Computed values

When orthorhombic InSc3GaN5 [Imm2] is calculated with optB88-vdW (remark: doubtful: it includes the strain energy of another functional's geometry), the energy of formation is -1.31 eV per atom.
We ran r2SCAN meta-GGA on tetragonal CdAgSbO4 [I-4] (remark: without LO-TO splitting) and found that its top optical phonon is 720 cm⁻¹.
When HgRhNiIn [F-43m] (on the lattice of MgRhNiIn) is calculated with MACE-MPA-0 (machine-learned potential), the lowest optical phonon at the zone centre (negative if imaginary) is 140.3 cm⁻¹.
When cubic Cu4HfLi [F-43m] is calculated with HSE06 hybrid DFT, the calculated band gap is 0.00 eV.
We ran DFT (PBEsol) on cubic RhAgRb2F6 [Fm-3m] (cell parameters taken from Cs2AgRhF6) (remark: doubtful) and found that its static permittivity is 11.0.
When rhombohedral SnCaTe2 [R-3m] is calculated with rSCAN, the calculated smallest direct gap is 1.344 eV.
We ran OFR2 on AlB2 [P6/mmm] and found that its density of states within about 0.2 eV of the Fermi level is 0.124 states/eV per atom.
When Ruddlesden–Popper Sr3Ti2O7 [I4/mmm] (+1.5% shear strain between [100] and [001]) is calculated with RS-DDH, the calculated smallest direct gap is 4.077 eV.
When hexagonal AlB2N3 [P63mc] ((0001) plane strained biaxially by -1%) is calculated with PET-OMat-S (machine-learned potential), the mean lattice thermal conductivity at 300 K is 104.5 W/(m K), the lattice thermal conductivity across the c axis at 300 K is 118.3 W/(m K), the lattice thermal conductivity along the c axis at 300 K is 76.68 W/(m K) and the mean lattice thermal conductivity at 300 K with a single isotope of each element is 111.0 W/(m K).
When chalcopyrite BeSiAs2 [I-42d] is calculated with PET-OMAD-S (machine-learned potential), the volume is 18.8 Å³ per atom.
We ran r2SCAN meta-GGA on tetragonal ordered Ba0.5Sr0.5Cl2 [P4/mmm] (1/1 superlattice) (remark: doubtful: two programs disagree under PBEsol) and found that its hole mass (harmonic mean over directions) is 1.162 m_e.
We ran PET-OMat-S (machine-learned potential) on rhombohedral SnMgAsSb [R3m] and found that its energy of formation is -0.22 eV per atom.
When HfNb3C4 [Pm-3m] is calculated with HSE06 hybrid DFT, the bulk modulus is 309 GPa.
When Y2CoRu3P4 [C222] (+1% biaxial strain in the (001) plane) is calculated with vdW-DF3-opt2, the calculated band gap is 0.00 eV.
When Zn4S2SeTe [I-4] is calculated with DFT (PBEsol) (remark: without LO-TO splitting), the top optical phonon is 306 cm⁻¹.
We ran HSE06 hybrid DFT on SiN [Pnnm] and found that its calculated band gap is 2.67 eV.